thermal ALD of TiSi2 on Si-terminated C54-TiSi2(111) from Ti(C6H6)2, then SiH3Cl, doses: 10 Pa for 2 s then 100 Pa for 10 s, with 5 s purges by a mean-field microkinetic model on rev-vdW-DF2 (worse than guessing on published processes) (remark: this model missed its lab check; the model has no sink for the precursor's carbon, so any that stays limits growth; saturation is unsure, as dense layers rebuild the surface; no growth of TiSi2, with solid SiC favoured; that may be false, as this functional puts deposition too far uphill; not yet steady) => net Si growth per cycle (200 °C) 0.019 atoms/nm², net Ti growth per cycle (200 °C) 0.0097 atoms/nm²
thermal ALD, film: TaSi2, starting surface: TaSi2(10-12), Si-terminated, pulse sequence: TaBr5, SiH3Cl, doses: 10 Pa for 2 s then 100 Pa for 10 s, with 5 s purges by a mean-field microkinetic model on optB88-vdW//rev-vdW-DF2 (worse than guessing on published processes) (remark: this model missed its lab check; some by-products' volatility is assumed; saturation is unsure, as dense layers rebuild the surface; no growth of TaSi2; that may be false, as this functional puts deposition too far uphill; the outcome rests on a by-product's vapour pressure, which is very unsure) => net Si growth per cycle (200 °C) 0.24 atoms/nm², net Ta growth per cycle (200 °C) 0.12 atoms/nm²